DFT results

compound	system	method	effective coordination number of Hf	mean bond length of Hf [Å]	effective coordination number of Zr	mean bond length of Zr [Å]	effective coordination number of O	mean bond length of O [Å]
Hf₀.₅Zr₀.₅O₂, o-phase, Pbca, antipolar	lattice-matched to the polar phase's (011) plane under +1% biaxial strain, own minimum-energy orientation, cation disorder from a single Hf₁₆Zr₁₆O₆₄ SQS	r2SCAN+rVV10	6.9	2.145	6.8	2.157	3.5	2.149